Calculated properties

aqueous Si-Ge oxidation by CH3CO3H (SiGe cluster model: Si(OH)3-Ge(GeH3)3), 3 further explicit waters, etchant at 1 mol/L, multistep oxidation
functional: ωB97M-V/SMD//B3LYP-D4
remark: this method missed its lab check; the change with temperature is unreliable; ωB97M-V's barriers for Ge and SiGe are far above those from measured etch rates
maximum Gibbs energy rise from the reactants or any minimum to a later transition state at 80 °C: 80.4 kJ mol⁻¹
lg(k/s⁻¹) per bond from Eyring theory at 80 °C and c(etchant) = 1 mol/L: 1.0

aluminum silicate model compound SiF3-OAl(OH)2(H2O) undergoing Si–O cleavage by HF in aqueous medium, 3 further explicit waters, etchant at 1 mol/L, associative path
functional: ωB97M-V/SMD//B3LYP-D4
remark: this method missed its lab check; the change with temperature is unreliable; the metal has fewer neighbors than in many solids, so may react far more easily than its film; the metal may hold too few waters; forms with a further bridge, which can be much lower, were left out
maximum Gibbs energy rise from the reactants or any minimum to a later transition state at 80 °C: 40.9 kJ mol⁻¹
lg(k/s⁻¹) per bond from Eyring theory at 80 °C and c(etchant) = 1 mol/L: 6.8

oxidation of the Ge–Ge bond in the germanium cluster model GeH2(GeH3)–GeH3 by HO2⁻ in aqueous solution, 2 further explicit waters, etchant at 1 mol/L, one-step oxidation
functional: ωB97M-V/SMD//B3LYP-D4
remark: this method missed its lab check; the change with temperature is unreliable; ωB97M-V's barriers for Ge and SiGe are far above those from measured etch rates
maximum Gibbs energy rise from the reactants or any minimum to a later transition state at 80 °C: 131.0 kJ mol⁻¹
lg(k/s⁻¹) per bond from Eyring theory at 80 °C and c(etchant) = 1 mol/L: -6.5

aqueous cleavage of the Si-C bond of SiF3-C≡CH (a cluster model of a low-k film, as made or after a plasma) by water, 3 further explicit waters, in pure water, associative path
functional: ωB97M-V/SMD//B3LYP-D4
remark: this method missed its lab check; the change with temperature is unreliable
maximum Gibbs energy rise from the reactants or any minimum to a later transition state at 80 °C: 85.8 kJ mol⁻¹
log10 of the pseudo-first-order Eyring rate constant per bond in s⁻¹ at 80 °C in pure water: 0.2
maximum Gibbs energy rise from the reactants or any minimum to a later transition state at 160 °C: 98.2 kJ mol⁻¹
log10 of the pseudo-first-order Eyring rate constant per bond in s⁻¹ at 160 °C in pure water: 1.1

Si–Si bond cleavage in the silicon cluster model SiH(SiH3)(OH)-SiH3 by HF2⁻ in the presence of NH4⁺ in aqueous solution, 3 further explicit waters, etchant at 1 mol/L, its parts already together, associative path
functional: ωB97M-V/SMD//B3LYP-D4
remark: this method missed its lab check; the change with temperature is unreliable
maximum Gibbs energy rise from the reactants or any minimum to a later transition state at 80 °C: 85.5 kJ mol⁻¹
log10 of the Eyring rate constant per bond (s⁻¹) at 80 °C and 1 M preassociated etchant: 0.2

the aqueous cleavage of the Si-N bond of SiF3-N(SiH3)2 (a cluster model of silicon nitride) by water (helped by H2PO4⁻), 3 further explicit waters, etchant at 1 mol/L, associative path
functional: ωB97M-V/SMD//B3LYP-D4
remark: this method missed its lab check; the change with temperature is unreliable; another of the molecules may react from a side branch more easily; another path, with a much lower barrier, may be taken instead; ωB97M-V's Si-N barriers are far below those from measured etch rates
maximum Gibbs energy rise from the reactants or any minimum to a later transition state at 80 °C: 44.5 kJ mol⁻¹
maximum Gibbs energy rise from the reactants or any minimum to a later transition state at 160 °C: 60.4 kJ mol⁻¹

aqueous cleavage of the Si-As bond of SiF3-AsH2 (a cluster model of arsenic-doped silicon) by F⁻, 3 further explicit waters, etchant at 1 mol/L, associative path
functional: ωB97M-V/SMD//B3LYP-D4
remark: this method missed its lab check; the change with temperature is unreliable
maximum Gibbs energy rise from the reactants or any minimum to a later transition state at 80 °C: 49.0 kJ mol⁻¹
lg(k/s⁻¹) per bond from Eyring theory at 80 °C and c(etchant) = 1 mol/L: 5.6

the aqueous cleavage of the Si-O bond of SiF3-OAl(OH)2(H2O) (a cluster model of a silicate of Al) by water (helped by H3PO4), 3 further explicit waters, etchant at 1 mol/L, associative path
functional: ωB97M-V/SMD//B3LYP-D4
remark: this method missed its lab check; the change with temperature is unreliable; the metal has fewer neighbors than in many solids, so may react far more easily than its film; the metal may hold too few waters; forms with a further bridge, which can be much lower, were left out
maximum Gibbs energy rise from the reactants or any minimum to a later transition state at 80 °C: 47.3 kJ mol⁻¹
lg(k/s⁻¹) per bond from Eyring theory at 80 °C and c(etchant) = 1 mol/L: 5.9
maximum Gibbs energy rise from the reactants or any minimum to a later transition state at 160 °C: 50.4 kJ mol⁻¹
lg(k/s⁻¹) per bond from Eyring theory at 160 °C and c(etchant) = 1 mol/L: 6.9